[HSE06 ΔSCF on r2SCAN geometries] B1 MgO, B-Na pair (B_{Mg}–Na_{Mg}), charge 0, atom: Na with 6 O at 2.15 to 2.24 Å and 1 B at 2.44 Å, part of the defect (remark: such values missed their lab check, which had only other elements): Na 1s binding energy minus that of sodium substituting for magnesium in charge state -1 = 0.87 eV
[binary-encounter-Bethe (BEB) theory on G0W0 levels//ωB97X-D3(BJ)] gaseous BH3, name: borane (remark: not checked against measurements): total ionization cross section at an incident electron energy of 15 eV = 0.270 Å², total ionization cross section at an incident electron energy of 20 eV = 1.09 Å², total ionization cross section at an incident electron energy of 30 eV = 2.30 Å², total ionization cross section at an incident electron energy of 50 eV = 3.12 Å², total ionization cross section at an incident electron energy of 70 eV = 3.23 Å², total ionization cross section at an incident electron energy of 100 eV = 3.06 Å²
[DD-PBE0 on HSE06 geometries] anatase TiO2 (space group I4_1/amd, no. 141), Y-H pair (Y_{Ti}–H_{i}), charge +1, spin 1/2, about Cs symmetry (remark: a lower, rearranged state exists): sum of H atomic spin populations = 0.00 electrons, sum of O atomic spin populations = 1.05 electrons, sum of Ti atomic spin populations = -0.05 electrons, sum of Y atomic spin populations = 0.00 electrons
[RPBE on rescaled r2SCAN geometries] hexagonal Zr (space group P6_3/mmc, no. 194), F at a vacancy trap site, vacancies in equilibrium, under 1 bar each of HF and H2, if no compound forms (remark: not checked against measurements): base-10 logarithm of the solid solubility of fluorine at 100 °C in atoms per matrix atom = -14.3, base-10 logarithm of the solid solubility of fluorine at 400 °C in atoms per matrix atom = -9.5, base-10 logarithm of the solid solubility of fluorine at 800 °C in atoms per matrix atom = -7.2
[PBEsol ΔSCF on r2SCAN geometries] beta-Si3N4, substitutional Au on the Si site (Au_{Si}), charge -3, atom: N with 2 Si at 1.67 to 1.71 Å and 1 Au at 2.05 Å, 2.1 Å from the defect (remark: such values missed their lab check): N 1s core-level shift relative to the same site in the perfect crystal = -2.60 eV, N 1s XPS chemical shift vs. the mean of all nitrogen sites in the defect-free crystal = -2.51 eV
[RPBE] Mn/Ni(100), single adatom at a close-packed step (remark: the same calculation in r2SCAN+rVV10 missed its lab check on metal adatoms): E_ads at the step foot (vs. free atom, negative = bound) = -3.576 eV
[rev-vdW-DF2] H2O adsorbed on Ru(0001) precovered with 6.9 CH3 per nm², 1.02 nm² cell (remark: this method missed its lab check on clean surfaces): E_ads (negative if bound) = -0.36 eV, ΔE_ads relative to the clean surface (positive = weaker adsorption) = 0.25 eV
[r2SCAN molecular dynamics] HF-dosed α-quartz SiO2(0001) (9.7 geminal silanols nm⁻², 2.8 HF nm⁻²), one impact of a neutral 50 eV Ar atom, incident along the normal, on a line that passes 1.49 Å from H 2.4 Å above the top and 1.65 Å from O 1.6 Å above the top, slab at 0 K (remark: the total energy wasn't well conserved; one trajectory, not a mean): largest recoil energy imparted to any one silicon atom of the target = 3.58 eV, largest recoil energy imparted to any one oxygen atom of the target = 21.16 eV, largest recoil energy imparted to any one hydrogen atom of the target = 2.06 eV, largest recoil energy imparted to any one fluorine atom of the target = 0.44 eV